## Dy2GeO5 (space group C2/c)
r²SCAN+rVV10 results
mass density: 7.25 g/cm3
formation energy with respect to competing phases: 19 meV atom⁻¹

## ScTi2Pb (space group Cmcm)
DFT-r2SCAN results
mass density: 7.01 g/cm3
formation energy with respect to competing phases: 120 meV atom⁻¹
energy of cohesion: 4.26 eV atom⁻¹
density of states at the Fermi level: 0.64 per eV per atom

## Ba2Bi2Cd (space group #36)
r²SCAN+rVV10 results
mass density: 6.80 g/cm3
formation energy with respect to competing phases: -33 meV atom⁻¹
energy of cohesion: 3.13 eV atom⁻¹

## As4CdIn2Si (space group #121)
r²SCAN+rVV10 results
mass density: 5.38 g/cm3
formation energy with respect to competing phases: 4 meV atom⁻¹
energy of cohesion: 3.23 eV atom⁻¹

## CNb3 (space group #20), spin-paired calculation
DFT-r2SCAN results
mass density: 7.83 g/cm3
energy of cohesion: 7.07 eV atom⁻¹
density of states at the Fermi level: 0.376 per eV per atom

## C2HfTa (space group #166)
DFT-r2SCAN results
mass density: 13.55 g/cm3
formation energy with respect to competing phases: 19 meV atom⁻¹
energy of cohesion: 8.30 eV atom⁻¹
density of states at the Fermi level: 0.20 per eV per atom
experimental value: Ta0.5Hf0.5C (alloy, rock salt, Fm-3m): density = 13.6 g/cm³ (X-ray diffraction)

## SeSn2Te2 (space group #166)
r²SCAN+rVV10 results
mass density: 6.37 g/cm3
formation energy with respect to competing phases: 13 meV atom⁻¹
energy of cohesion: 3.22 eV atom⁻¹
density of states at the Fermi level: 0.40 per eV per atom

## Ca3Cr2O7 (space group Cmc21)
r²SCAN+U results
mass density: 4.13 g/cm3
formation energy with respect to competing phases: 34 meV atom⁻¹

## MgTi2O4 (space group Cc)
r²SCAN+U results
mass density: 4.13 g/cm3
formation energy with respect to competing phases: 97 meV atom⁻¹
experimental value: MgTi2O4 (spinel, Fd-3m): density = 4.05 g/cm³ (pycnometry)

## Co4FeGa (space group #156)
DFT-r2SCAN results
mass density: 8.73 g/cm3
formation energy with respect to competing phases: 33 meV atom⁻¹
energy of cohesion: 4.54 eV atom⁻¹
density of states at the Fermi level: 0.69 per eV per atom

## NaSe2Y (space group #166)
DFT-r2SCAN results
mass density: 4.38 g/cm3
formation energy with respect to competing phases: -147 meV atom⁻¹
energy of cohesion: 4.56 eV atom⁻¹

## MgNa2Tl (space group #216)
DFT-r2SCAN results
mass density: 4.48 g/cm3
formation energy with respect to competing phases: 9 meV atom⁻¹
energy of cohesion: 1.58 eV atom⁻¹
density of states at the Fermi level: 0.39 per eV per atom